Calculated properties

Crystal	Symmetry	Case	Theory	Remark	Relative energy E_rel (reference: I4/mcm structure) [meV per atom]
Co2B	Fddd	-	SevenNet-l3i5 (machine-learned potential)	-	5.20
TlSe-type InGaSe2	I4/mcm, #140	initial structure: P4/ncc	HSE03	doubtful: it includes the strain energy of another functional's geometry	-31.80